wet hydrolysis step breaking the Si–C bond of Si(OH)3–C6H5, a low-k film cluster model with or without prior plasma exposure, 3 additional explicit water molecules, pure water, direct pathway without an adduct by PBE0-D3(BJ)/SMD//B3LYP-D4 (remark: this method missed its lab check) => Gibbs energy of the reactant complex relative to the separated reactants (25 °C) 4.0 kJ/mol, Gibbs energy of the transition state relative to the separated reactants (Si-O forms, Si-C breaks and 4 H transfers, 25 °C) 160.0 kJ/mol, Gibbs energy of the product complex relative to the separated reactants (25 °C) -78.1 kJ/mol
H3O⁺-mediated In–P bond hydrolysis in In(OH)2(H2O)–PH2 (InP cluster model) in aqueous solution, 1 additional explicit water molecule(s), etchant 1 mol/L, hydrolysis pathway by ωB97M-V/SMD//B3LYP-D4 (remark: this method missed its lab check; includes the metal's uptake of water; the metal may hold too few waters; with so few waters the separated reactants lie too high, so the etchant seems too reactive) => Gibbs energy of the reactant complex relative to the separated reactants (25 °C) -60.3 kJ/mol, Gibbs energy of the first transition state relative to the separated reactants (2 H transfers, 25 °C) 51.3 kJ/mol, Gibbs energy of the intermediate relative to the separated reactants (with the bond whole and no new group other than water on the metal, 25 °C) -24.0 kJ/mol, Gibbs energy of the second transition state relative to the separated reactants (In-P breaks, 25 °C) -7.8 kJ/mol, Gibbs energy of the product complex relative to the separated reactants (25 °C) -9.2 kJ/mol
oxidation of the Si-H bond of Si(SiH3)(OH)2-H by H2O2 in NH3-containing aqueous solution, Si(SiH3)(OH)2-H modelling Si, 1 mol dm⁻³ preassociated etchant, 3 further water molecules treated explicitly, oxidation in more than one elementary step by r2SCAN-D4/SMD//B3LYP-D4 (remark: this method missed its lab check) => Gibbs energy of the reactant complex relative to the separated reactants (25 °C) 12.0 kJ/mol, Gibbs energy of the first transition state relative to the separated reactants (Si-O forms, 25 °C) 41.6 kJ/mol, Gibbs energy of the intermediate relative to the separated reactants (adduct, 25 °C) 18.8 kJ/mol, Gibbs energy of the second transition state relative to the separated reactants (H-O forms, Si-H breaks, O-O breaks and H transfer, 25 °C) 23.1 kJ/mol, Gibbs energy of the product complex relative to the separated reactants (25 °C) -434.3 kJ/mol
oxidation of the Si-Si bond in the silicon cluster model SiF3-SiH2OH by H2O2 in aqueous solution, 3 additional explicit water molecules, 1 M etchant, stepwise oxidation by PBE0-D3(BJ)/SMD//B3LYP-D4 (remark: this method missed its lab check) => Gibbs energy of the reactant complex relative to the separated reactants (25 °C) 23.5 kJ/mol, Gibbs energy of the first transition state relative to the separated reactants (Si-O forms, 25 °C) 30.4 kJ/mol, Gibbs energy of the first intermediate relative to the separated reactants (adduct, 25 °C) 26.9 kJ/mol, Gibbs energy of the second intermediate relative to the separated reactants (adduct, 25 °C) 20.9 kJ/mol, Gibbs energy of the third transition state relative to the separated reactants (2 Si-O bonds form, Si-Si breaks, O-O breaks and H transfer, 25 °C) 33.3 kJ/mol, Gibbs energy of the product complex relative to the separated reactants (25 °C) -542.7 kJ/mol
Ge-N bond-breaking reaction in wet etching of an oxidized germanium nitride surface (modeled as the cluster GeF3-NH2) by aqueous HCl, 3 extra explicit H2O, [preassociated etchant] = 1 M, associative mechanism by r2SCAN-D4/SMD//B3LYP-D4 (remark: this method missed its lab check) => Gibbs energy of the reactant complex relative to the separated reactants (25 °C) 25.1 kJ/mol, Gibbs energy of the first intermediate relative to the separated reactants (adduct, 25 °C) -25.2 kJ/mol, Gibbs energy of the second intermediate relative to the separated reactants (adduct, 25 °C) -44.7 kJ/mol, Gibbs energy of the third transition state relative to the separated reactants (Ge-O forms, 25 °C) -40.3 kJ/mol, Gibbs energy of the third intermediate relative to the separated reactants (adduct, 25 °C) -93.5 kJ/mol, Gibbs energy of the fourth transition state relative to the separated reactants (Ge-N breaks and 3 H transfers, 25 °C) -11.9 kJ/mol
aqueous Si–O hydrolysis (cluster: Si(OSiH3)(OH)F-OSiH3, model for: SiO2, reagent: H2O, assisting species: NH3), 3 extra explicit H2O, [etchant] = 1 M, associative pathway by r2SCAN-D4/SMD//B3LYP-D4 (remark: this method missed its lab check) => Gibbs energy of the reactant complex relative to the separated reactants (25 °C) -6.0 kJ/mol, Gibbs energy of the first transition state relative to the separated reactants (Si-O forms and H transfer, 25 °C) 39.0 kJ/mol, Gibbs energy of the intermediate relative to the separated reactants (adduct, 25 °C) 0.7 kJ/mol, Gibbs energy of the second transition state relative to the separated reactants (Si-O breaks, 25 °C) 38.2 kJ/mol, Gibbs energy of the product complex relative to the separated reactants (25 °C) 1.9 kJ/mol
the aqueous cleavage of the Si-Si bond of Si(OH)F-Si on an edge of a ten-atom cage cut from silicon and capped with H, as on a (100) face (a cluster model of silicon) by HF with H3O⁺, 3 further explicit waters, etchant at 1 mol/L, its parts already together, associative path by r2SCAN-D4/SMD//B3LYP-D4 (remark: this method missed its lab check) => Gibbs energy of the reactant complex relative to the separated reactants (25 °C) 23.4 kJ/mol, Gibbs energy of the first transition state relative to the separated reactants (Si-F forms and H transfer, 25 °C) 60.1 kJ/mol, Gibbs energy of the first intermediate relative to the separated reactants (adduct, 25 °C) 42.2 kJ/mol, Gibbs energy of the second transition state relative to the separated reactants (Si-Si breaks and H transfer, 25 °C) 89.6 kJ/mol, Gibbs energy of the second intermediate relative to the separated reactants (with the bond broken and a new group on the center, 25 °C) 70.8 kJ/mol, Gibbs energy of the product complex relative to the separated reactants (25 °C) -74.3 kJ/mol
aqueous cleavage of the Si-H bond of Si(OSiH3)2(SiH3)-H (a cluster model of silicon's native oxide) by acid hydrolysis with H3O⁺, direct reaction in 1 M etchant without forming an adduct, 3 extra explicit solvent waters by ωB97M-V/C-PCM//B3LYP-D4 (remark: this method missed its lab check; probably too high, as the hydronium must stay beside the bond) => Gibbs energy of the reactant complex relative to the separated reactants (25 °C) 49.4 kJ/mol, Gibbs energy of the transition state relative to the separated reactants (Si-O forms, Si-H breaks and 3 H transfers, 25 °C) 127.5 kJ/mol, Gibbs energy of the product complex relative to the separated reactants (25 °C) -40.8 kJ/mol